First-principles data

Formula & Space group & System & Method & Remark & Magnetization M [μB per atom] & experimental value \\
\hline
tetragonal perovskite SrRuO3 & I4/mcm, No. 140 & +2% biaxial strain in the (001) plane, other dimensions held & PBE & - & 0.4 & unstrained SrRuO3 (orthorhombic): saturation moment per atom 0.28 μB (low temperature) \\
CrAu4 & I4/m, No. 87 & - & PBE & - & 0.8 & - \\
Y2MnFeO6 & Fm-3m, No. 225 & on the lattice of La2MnFeO6 & LDA & - & 0.7 & - \\
MnPdPtCo & P4mm, No. 99 & - & LDA & - & 1.4 & - \\
HfMo2TiO8 & P2/m & - & r2SCAN & - & 0.3 & - \\
In2CdMnCl6 & R3, No. 146 & on the lattice of Ag2CdMnCl6 & PBE & - & 0.5 & - \\
NaCrO2 & C2/m & -4.5% biaxial strain in the (001) plane, other dimensions held & PBEsol & - & 0.0 & - \\
Hf2TiVN4 & P2/m, No. 10 & - & PBE & - & 0.0 & - \\
alpha-Cr2O3 & - & -3% biaxial strain in the (0001) plane & r2SCAN & - & 0.0 & - \\
Sr2RuSnO6 & I4/m, No. 87 & +4.5% uniaxial strain along [110] & PBEsol & - & 0.2 & - \\
Co2NiCu & Imm2, No. 44 & +3.6% shear strain between [100] and [010] & PBEsol & - & 1.0 & - \\
Rb2Na4Ni2O5 & P42/mnm & - & PBE+U & - & 0.0 & - \\
MnSi2 & I4/mmm, No. 139 & - & LDA & - & 0.3 & - \\
TiVTe4 & - & 2D sheet & PBEsol & - & 0.2 & - \\
NbMn10Bi5 & I422, No. 97 & - & PBE & - & 2.1 & - \\
Pb2FeNbO6 & Fm-3m, No. 225 & - & PBE+U & - & 0.0 & - \\
BaCr4O9 & P-6c2, No. 188 & - & PBE+U & - & 0.6 & - \\
CrTiHfN3 & P3m1 & +2.4% uniaxial strain along [0001] & PBEsol & - & 0.0 & - \\
SmRh2InBi & I4mm, No. 107 & - & PBEsol & - & 1.2 & - \\
VNbS4 & P-6m2, No. 187 & - & rVV10 & doubtful & 0.2 & - \\
Co3Te4 & Fd-3m, No. 227 & - & r2SCAN & - & 0.1 & - \\
Cs2RbCoF5 & P4/mbm, No. 127 & - & r2SCAN & - & 0.3 & - \\
MnFePd6 & Fm-3m, No. 225 & -1.5% biaxial strain in the (001) plane & r2SCAN & - & 1.2 & - \\
LuCo4Ge2 & P42/mnm & - & PBE & - & 0.1 & - \\